HSE06 + Boltzmann transport with a constant mean free path run on NaHg2 (space group P6/mmm), r2SCAN structure (remark: the same calculation in r2SCAN missed its lab check; the lattice has imaginary phonons at 295 K in one or more functionals; a component's sign depends on the scattering that is assumed) finished: ordinary weak-field Hall coefficient at 295 K (negative if electron-like) (field along a) = -0.673 ×10⁻¹⁰ m³/C, ordinary weak-field Hall coefficient at 295 K (negative if electron-like) (field along c) = 1.40 ×10⁻¹⁰ m³/C, ordinary weak-field Hall coefficient at 295 K (negative if electron-like) (averaged over directions) = 0.019 ×10⁻¹⁰ m³/C
PBEsol + Boltzmann transport with a constant relaxation time run on LuOs2Si2 (space group I4/mmm), r2SCAN structure (remark: the same calculation in r2SCAN missed its lab check on Hall coefficients for a constant mean free path) finished: ordinary weak-field Hall coefficient at 295 K (negative if electron-like) (field along a) = 1.56 ×10⁻¹⁰ m³/C, ordinary weak-field Hall coefficient at 295 K (negative if electron-like) (field along c) = 3.38 ×10⁻¹⁰ m³/C, ordinary weak-field Hall coefficient at 295 K (negative if electron-like) (averaged over directions) = 2.17 ×10⁻¹⁰ m³/C
r²SCAN + spin-orbit coupling + Boltzmann transport with a constant relaxation time run on tetragonal BaNi2As2 (space group I4/mmm, #139), r2SCAN-relaxed structure (remark: the same calculation in r2SCAN missed its lab check on Hall coefficients for a constant mean free path; a component's sign depends on the scattering that is assumed; so anisotropic that a polycrystal's value can lie far from the mean) finished: ordinary weak-field Hall coefficient at 295 K (negative if electron-like) (field along a) = -0.484 ×10⁻¹⁰ m³/C, ordinary weak-field Hall coefficient at 295 K (negative if electron-like) (field along c) = -0.463 ×10⁻¹⁰ m³/C, ordinary weak-field Hall coefficient at 295 K (negative if electron-like) (averaged over directions) = -0.477 ×10⁻¹⁰ m³/C
PBEsol + Boltzmann transport with electron-phonon scattering run on L12 Pt3In (space group Pm-3m) (remark: the same calculation in r2SCAN missed its lab check on Hall coefficients for a constant mean free path) finished: ordinary weak-field Hall coefficient at 295 K (negative if electron-like) = 3.49 ×10⁻¹⁰ m³/C, phonon-limited Hall mobility at 295 K = 18 cm²/(V s)